revTPSS gives neutral V_O (next to 1 Ta and 2 Y) in yttrium tantalum oxide YTaO₄ (I4̄m2) (30-atom host supercell) (remark: doubtful) a net spin magnetisation per cell of 0.222 μ_B and a maximum spin magnetic moment on a single atom of 0.033 μ_B. HSE06+D3(BJ) predicts that P_S (site 1 of 3) in Cd₂SSe (P1) (site fraction 1/6) (remark: doubtful) has a net spin magnetisation per cell of 0.000 μ_B and a maximum spin magnetic moment on a single atom of 0.000 μ_B. DFT-PBEsol predicts that neutral V_Be in KBBF (KBe₂BO₃F₂) (36-atom host supercell) has a net spin magnetisation per cell of 2 μ_B and a maximum spin magnetic moment on a single atom of 0.371 μ_B. DFT-PBEsol predicts that neutral V_Si (site 3 of 3) in Ge₃Si₃N₈ (Pm) (28-atom host supercell) has a net spin magnetisation per cell of 3.998 μ_B. PBEsol+U gives Si_Ga in gallium iron oxide GaFeO₃ (R32) (site fraction 1/8) (remark: not the ground state) a net spin magnetisation per cell of 39 μ_B and a maximum spin magnetic moment on a single atom of 4.221 μ_B. DFT-PBEsol predicts that In_Si in β-Si₃N₄ (P6₃/m) (site fraction 1/12) (remark: doubtful: the moment doesn't fit the electron count, so bands are partly filled on this k-mesh) has a net spin magnetisation per cell of 0.666 μ_B and a maximum spin magnetic moment on a single atom of 0.128 μ_B. DFT-PBE predicts that In_Zn in hexagonal ZnTe (P6₃mc) (+0.8% (0001) epitaxial strain, dopant fraction 1/18) (remark: doubtful) has a net spin magnetisation per cell of 0.243 μ_B and a maximum spin magnetic moment on a single atom of 0.050 μ_B. DFT-PBE predicts that Nb substituting for Zr (site 1 of 2) in HfZr3O8 (P-4m2) (1 in 12) has a net spin magnetisation per cell of 1 μ_B. DFT-PBE predicts that In_Ti in titanium oxide TiO₂ (I4₁/amd) (+2.4% (001) epitaxial strain, dopant fraction 1/8) has a net spin magnetisation per cell of 0.999 μ_B and a maximum spin magnetic moment on a single atom of 0.047 μ_B. optB86b-vdW gives Ge_B in a sheet of BP (site fraction 1/16) (remark: doubtful) a net spin magnetisation per cell of 0.986 μ_B. DFT-PBE predicts that neutral Cu_Al in copper aluminum gallium sulfide Cu₂AlGaS₄ (I4̄) (32-atom host supercell) (remark: doubtful) has a net spin magnetisation per cell of 0.250 μ_B and a maximum spin magnetic moment on a single atom of 0.026 μ_B. AM05 gives a neutral Li-on-Ga antisite in Li2GaAlTe4 (I-4) (32-atom cell) (remark: doubtful: the moment doesn't fit the electron count, so bands are partly filled on this k-mesh) a net spin magnetisation per cell of 0.774 μ_B and a maximum spin magnetic moment on a single atom of 0.066 μ_B. rVV10 predicts that P_Te (site 1 of 2) in a sheet of GeSb₂Se₂Te₂ (site fraction 1/8) (remark: doubtful) has a net spin magnetisation per cell of 0.098 μ_B and a maximum spin magnetic moment on a single atom of 0.010 μ_B. PBE0 predicts that N substituting for O (next to 2 Nb) in K2SbNbO6 (Amm2) (16.7% N) has a net spin magnetisation per cell of 1 μ_B and a maximum spin magnetic moment on a single atom of 0.637 μ_B. PBE+D3(BJ) gives Al_Sn in lead tin iodide PbSnI₄ (R3̄m) (site fraction 1/4) (remark: doubtful: the moment doesn't fit the electron count, so bands are partly filled on this k-mesh) a net spin magnetisation per cell of 0.858 μ_B and a maximum spin magnetic moment on a single atom of 0.189 μ_B. DFT-PBE gives Zn substituting for Li (6-fold site) in Li2TiMoO6 (R3) (25% Zn) (remark: doubtful: the run may have ended in a false, metastable or unconverged electronic or spin state) a net spin magnetisation per cell of 0.008 μ_B and a maximum spin magnetic moment on a single atom of 0.002 μ_B. DFT (LDA) gives neutral V_Ga (next to 2 S and 2 Te) in Ga₂Te₂S (Cc) (40-atom host supercell) (remark: doubtful: the moment doesn't fit the electron count, so bands are partly filled on this k-mesh) a net spin magnetisation per cell of 0.600 μ_B and a maximum spin magnetic moment on a single atom of 0.202 μ_B. DFT-PBE gives a neutral Y-on-Zn antisite in YZnAsO (P4/nmm) (32-atom cell) (remark: doubtful) a net spin magnetisation per cell of 0.189 μ_B and a maximum spin magnetic moment on a single atom of 0.031 μ_B. DFT-PBE gives Bi_Te (site 1 of 4) in WMoS₂Te₂ (P3m1) (site fraction 1/12) (remark: doubtful) a net spin magnetisation per cell of 0.000 μ_B and a maximum spin magnetic moment on a single atom of 0.000 μ_B. DFT-PBEsol gives Ga_Ge (site 2 of 2) in Zr₃Ge₃N₈ (C2) (site fraction 1/6) a net spin magnetisation per cell of 0.995 μ_B and a maximum spin magnetic moment on a single atom of 0.116 μ_B. SCAN predicts that Ge_N (next to 3 Al and 1 Sc) in scandium aluminum nitride ScAlN₂ (P3m1) (site fraction 1/18) has a net spin magnetisation per cell of 1 μ_B and a maximum spin magnetic moment on a single atom of 0.290 μ_B. r²SCAN+rVV10 predicts that O_N (site 3 of 8) in ZrSi₂N₄ (Pm) (doped with 12.5% oxygen) (remark: doubtful) has a net spin magnetisation per cell of 0.250 μ_B and a maximum spin magnetic moment on a single atom of 0.040 μ_B. r²SCAN+D4 predicts that N_O (site 4 of 5) in LaP₃O₉ (C222₁) (site fraction 1/18) has a net spin magnetisation per cell of 1 μ_B. DFT-r2SCAN predicts that neutral Wᵢ in W₄S₅Se₃ (P3m1) (36-atom host supercell) (remark: doubtful: the moment doesn't fit the electron count, so bands are partly filled on this k-mesh) has a net spin magnetisation per cell of 0.512 μ_B and a maximum spin magnetic moment on a single atom of 0.119 μ_B.